First-principles data

formula & space group & functional & shear modulus [GPa] & Young's modulus [GPa] & lab value \\
\hline
Ca3 Ge2 Mg6 Si3 & No. 176 & r2SCAN & 42 & 101 & - \\
Fe2Co3Al & Cmmm & r2SCAN & 122 & 306 & - \\
Ge1 Mn2 O12 Ti3 & No. 65 & r2SCAN+U & 128 & 326 & - \\
Pt1 Re3 Ru4 & No. 187 & r2SCAN & 215 & 537 & - \\
ZrNb2 & P-3m1 & r2SCAN+rVV10 & 23 & 67 & - \\
Al3 S4 & No. 227 & r2SCAN & 27 & 74 & - \\
Al2 Si1 & No. 71 & r2SCAN & 26 & 70 & - \\
Ag3 Li1 O6 Si2 & No. 7 & r2SCAN+rVV10 & 23 & 62 & - \\
Ba1 P2 Se6 Zn1 & No. 4 & PBEsol & 7 & 20 & - \\
Ni$_2$Si (dinickel silicide) & No. 189 & r2SCAN & 78 & 210 & Ni2Si (Pnma): Young's modulus = 160.88 GPa \\
Be7 Si2 Ti3 & No. 5 & r2SCAN & 145 & 327 & - \\
YVO$_4$ (yttrium orthovanadate) & No. 141 & r2SCAN & 53 & 141 & Young's modulus = 133 GPa \\